First-principles data

formula	space group	case	method	remark	result
indium zinc oxide (amorphous, 5 In per 1 Zn)	-	In atom (neighbours O at 2.11, 2.21, 2.22, 2.23 and 2.30 Å; H at 1.87 Å; nearest metal Zn at 3.08 Å; 1.87 Å from the defect) at interstitial H (charge -1; as H on metal; nearest metals In at 1.9 Å, In at 1.9 Å, Zn at 2.8 Å, Zn at 2.9 Å and In at 3.1 Å)	DFT-r2SCAN	such values missed their lab check, which had only other elements; a learned potential made the glass; usually not the lowest form at this charge; includes a lasting rearrangement of the glass	quadrupole coupling C_Q of ¹¹⁵In -179 MHz; field-gradient asymmetry η 0.40
bare (110)-oriented molybdenum surface	-	surface Mo atom (bonded to 10 Mo, and to N of the adsorbate; 0.1 Å above the adsorbate-free surface's top heavy atom; one of 3 alike) beside intact adsorbed benzotriazole, θ = 0.89 nm⁻²	r2SCAN+rVV10	-	shortest bond length Mo-Mo 2.62 Å; longest bond length Mo-Mo 3.19 Å; bond length Mo-N (to the adsorbate) 2.22 Å
clean RuAl(110) slab	-	surface Ru atom (bonded to 6 Al and 4 Ru, and to I of the adsorbate; level with the adsorbate-free surface's top heavy atom; one of 6 alike) beside reacted TiI4 (split into I3Ti (on Al and Ru) and I (on Al and Ru)), θ = 1.00 nm⁻²	PBEsol ΔSCF on r2SCAN+rVV10 geometries	its lab check passed, but had no case like this; other products may be lower	core-level Ru 3d5/2 binding-energy shift (relative to the substrate's own line) -0.10 eV
B-Nb2O5	-	Cl interstitial	DFT-HSE06	a lower state may be missing; a further charge may be stable; this method missed its lab check	highest stable charge 5 e; lowest stable charge -1 e
free-standing ZrO2 slab (parent phase: polar orthorhombic Pca21, orientation: (010), cation layers: 8)	-	polar direction c, at the film's own equilibrium in-plane lattice, areas of the bulk-truncated cell, no surface passivation	r2SCAN+rVV10	not checked against measurements; the k-mesh can miss a band edge	electron affinity (from the bulk band edge, mean of both faces) 3.29 eV
In-Ga-Zn oxide (amorphous, 2:2:1 metal atomic ratio)	-	O atom (bonded to 1 In and 2 Ga; 2.77 Å from the defect) at interstitial H (charge -1; as H on metal; nearest metals In at 1.9 Å, In at 1.9 Å, Zn at 3.0 Å, Ga at 3.3 Å and In at 3.4 Å)	DFT-r2SCAN	such values missed their lab check; a learned potential made the glass; usually not the lowest form at this charge	quadrupole coupling C_Q of ¹⁷O 5.17 MHz; field-gradient asymmetry η 0.32
zinc-blende GaP	F-43m, No. 216	Tc-on-Ga substitution, N↑ − N↓ equivalent to 0 μB at q = 0 and 1 μB at q = -1	DFT-HSE06	such values missed their lab check	emission width at 0 K (electron capture at charge 0) 0.14 eV; emission width at 0 K (hole capture at charge -1) 0.15 eV
gaseous Si(NCO)3	-	name: tris(isocyanato)silicon	ωB97M-V//ωB97X-D3(BJ)	-	change in the cation's energy on relaxing from the neutral's geometry -1.51 eV; change in the anion's energy on relaxing from the neutral's geometry -0.99 eV